Compound	Symmetry	Theory	Result
tetragonal IrLiPa	P4/nmm	r²SCAN	ε2^inter(3 eV) 20; ε2^inter(5 eV) 14
monoclinic As2BaCu3	C2/m	r²SCAN	ε2^inter(0.5 eV) 27; ε2^inter(0.75 eV) 15; ε2^inter(1 eV) 9.2; ε2^inter(1.25 eV) 5.3; ε2^inter(1.5 eV) 5.8; ε2^inter(2 eV) 9.2
tetragonal AgGaNi2	P4/mmm	r²SCAN	ε2^inter(0.5 eV) 44; ε2^inter(0.75 eV) 83; ε2^inter(1 eV) 69; ε2^inter(1.25 eV) 42; ε2^inter(1.5 eV) 27; ε2^inter(2 eV) 16
Sr3Pt8Ge	R3m	r²SCAN	ε2^inter(0.5 eV) 73; ε2^inter(0.75 eV) 36; ε2^inter(1 eV) 28; ε2^inter(1.25 eV) 22; ε2^inter(1.5 eV) 20; ε2^inter(2 eV) 22
tetragonal Ge7Ti4Zn	I-4m2	r²SCAN	ε2^inter(0.5 eV) 47; ε2^inter(0.75 eV) 32; ε2^inter(1 eV) 36; ε2^inter(1.25 eV) 33; ε2^inter(1.5 eV) 29; ε2^inter(2 eV) 27
tetragonal Ba3Nb2O7	I4/mmm	r²SCAN	ε2^inter(3 eV) 0.56; ε2^inter(5 eV) 3.0
V2WMo5	I4/mmm	r²SCAN	ε2^inter(0.5 eV) 36; ε2^inter(0.75 eV) 26; ε2^inter(1 eV) 36; ε2^inter(1.25 eV) 37; ε2^inter(1.5 eV) 34; ε2^inter(2 eV) 26
orthorhombic BiO8TeY2	Cmmm	r²SCAN	ε2^inter(3 eV) 0.75; ε2^inter(5 eV) 2.8
tetragonal AgAu2Ba2	P4/mbm	r²SCAN	ε2^inter(3 eV) 5.2; ε2^inter(5 eV) 4.9
PtAu2Zn3	P4/mmm	r²SCAN	ε2^inter(0.5 eV) 105; ε2^inter(0.75 eV) 46; ε2^inter(1 eV) 22; ε2^inter(1.25 eV) 16; ε2^inter(1.5 eV) 8.3; ε2^inter(2 eV) 5.7
orthorhombic AlCaGa2	Pnma	r²SCAN	ε2^inter(0.5 eV) 22; ε2^inter(0.75 eV) 17; ε2^inter(1 eV) 21; ε2^inter(1.25 eV) 26; ε2^inter(1.5 eV) 22; ε2^inter(2 eV) 23
monoclinic Hf4IrNi3	Pm	r²SCAN	ε2^inter(3 eV) 14; ε2^inter(5 eV) 11
TiFe2Al5	I4/mmm	r²SCAN	ε2^inter(3 eV) 15; ε2^inter(5 eV) 12
Sc4RhPd2	Cmmm	r²SCAN	ε2^inter(3 eV) 7.9; ε2^inter(5 eV) 11
brownmillerite-type Co2O5Sr2	Ima2	r²SCAN+U	ε2^inter(0.5 eV) 1.3; ε2^inter(0.75 eV) 0.90; ε2^inter(1 eV) 1.9; ε2^inter(1.25 eV) 2.3; ε2^inter(1.5 eV) 1.7; ε2^inter(2 eV) 1.7
monoclinic Ag2AlZn8	C2/m	r²SCAN	ε2^inter(3 eV) 9.6; ε2^inter(5 eV) 2.2
monoclinic BaBiO3	C2/m	r²SCAN	ε2^inter(3 eV) 1.4; ε2^inter(5 eV) 2.5
tetragonal CuNiPdTi	I-4m2	r²SCAN	ε2^inter(0.5 eV) 2.8; ε2^inter(0.75 eV) 6.2; ε2^inter(1 eV) 22; ε2^inter(1.25 eV) 38; ε2^inter(1.5 eV) 34; ε2^inter(2 eV) 29
orthorhombic GeNa4SnZn2	Amm2	r²SCAN	ε2^inter(0.5 eV) 2.0; ε2^inter(0.75 eV) 2.8; ε2^inter(1 eV) 3.6; ε2^inter(1.25 eV) 7.4; ε2^inter(1.5 eV) 11; ε2^inter(2 eV) 24
orthorhombic In2RhS4	Imma	r²SCAN	ε2^inter(0.5 eV) 12; ε2^inter(0.75 eV) 6.8; ε2^inter(1 eV) 9.5; ε2^inter(1.25 eV) 9.3; ε2^inter(1.5 eV) 4.4; ε2^inter(2 eV) 3.3
monoclinic Au4MgZn5	C2/m	r²SCAN	ε2^inter(0.5 eV) 77; ε2^inter(0.75 eV) 50; ε2^inter(1 eV) 49; ε2^inter(1.25 eV) 39; ε2^inter(1.5 eV) 26; ε2^inter(2 eV) 19
CaMg4Au5	P4/mmm	r²SCAN	ε2^inter(3 eV) 3.3; ε2^inter(5 eV) 3.2
rhombohedral Al7Au3Ce	R-3c	r²SCAN	ε2^inter(0.5 eV) 24; ε2^inter(0.75 eV) 23; ε2^inter(1 eV) 29; ε2^inter(1.25 eV) 35; ε2^inter(1.5 eV) 30; ε2^inter(2 eV) 30
orthorhombic Ag2ScZn10	Fmmm	r²SCAN	ε2^inter(0.5 eV) 94; ε2^inter(0.75 eV) 67; ε2^inter(1 eV) 47; ε2^inter(1.25 eV) 29; ε2^inter(1.5 eV) 22; ε2^inter(2 eV) 18